BaGeSiO5 (Pna21) by a search for surface states (r2SCAN) => theoretical extent of occupied surface states into the band gap 0.14 eV
Ni5Ge3 (nickel germanide) (C2/c), (2 1 -1) facet, non-spin-polarized by r2SCAN => surface energy per unit area 1.64 J/m²
LiSr2TaO5 (lithium strontium tantalum oxide) (Imma) by HSEsol => total magnetic moment per atom 0.00 μB/atom
CaNiSb2 (calcium nickel antimonide) (I-42d) by HSE06+D3 => theoretical E_gap 0.00 eV
TcSb2 (technetium antimonide) (Pnnm) by r2SCAN => theoretical E_gap 0.00 eV
K2Zn3H8 (potassium zinc hydride) (Pc) by r2SCAN => enthalpy of formation -0.16 eV/atom
B3AsO6 (P212121) by r2SCAN+rVV10 => V/N 12.9 Å³/atom
CsC8 (Cmmm) by r2SCAN => theoretical E_gap 0.00 eV [measured: CsC8 (phase not stated): band gap = 0 eV (a metal, no gap)]